* amorphous In-Zn-O with In:Zn = 5:1, In atom (bonded to 6 O at 2.13 to 2.42 Å), sample 6, generated by quenching, no defect introduced: HSE06 on r2SCAN geometries (remark: such values missed their lab check, which had only other elements; a learned potential made the glass) quadrupole coupling C_Q of ¹¹⁵In 246 MHz
* amorphous In-Ga-O with In:Ga = 2:1, In atom (bonded to 5 O; 3.53 Å from the defect) at an O vacancy (charge +2; the missing O was bonded to 1 In and 2 Ga; nearest metals Ga at 2.1 Å, Ga at 2.2 Å, In at 2.3 Å, Ga at 3.2 Å and In at 3.5 Å): r2SCAN (remark: such values missed their lab check, which had only other elements; a learned potential made the glass) quadrupole coupling C_Q of ¹¹⁵In 301 MHz, field-gradient asymmetry η 0.32